Calculated properties

| Crystal | Space group | Case | Method | Result |
|---|---|---|---|---|
| Rb₂K₂BeAs₂ | - | (112̄0)-oriented film, film thickness ~8 Å, plane indexed on the ordered lattice, Fe replacing the outermost Be atoms | GGA-PBEsol | mean distance to the closest neighbouring atom 2.833 Å; vertical height h between the lowest and highest atoms 6.563 Å; nearest-neighbour separation between a substitutional atom and the host film 2.267 Å |
| In2AlN3 | I-4m2 | (100) surface, 6.7 Å film | HSE | mean distance to the closest neighbouring atom 1.977 Å; geometric slab thickness excluding atomic radii 5.271 Å; shortest interatomic distance d_min 1.837 Å |